DFT results

When a free-standing (100) slab of antipolar orthorhombic (Pbca) ZrO2 with 6 cation layers (Miller indices refer to a 10.1 × 5.3 × 5.1 Å cell, 1×2 supercell, clean surfaces) is calculated with r2SCAN+rVV10 (remark: not checked against measurements), the surface energy (mean of both faces) is 2.12 J/m², the energy relative to the bulk monoclinic (P21/c) phase is 610.6 meV per cation, the energy of the crystal that it was cut from relative to the bulk monoclinic (P21/c) phase is 21.0 meV per cation and the magnitude of the difference between its faces' vacuum levels is 0.00 eV.

When a freestanding HfO2 membrane with (001) faces and 6 cation layers, derived from the centrosymmetric Pbcn polymorph (orientation given for a 4.9 × 5.7 × 5.2 Å bulk cell, each surface carrying 1 adsorbed H2O per 28 Å²) is calculated with HSE06 on r2SCAN+rVV10 geometries (remark: the same calculation in r2SCAN+rVV10 missed its lab check), the surface energy (mean of both faces, relative to the crystal and free H2O at 0 K) is 0.70 J/m² and the energy change from the bare film (per H2O taken up, negative if favorable) is -1.646 eV.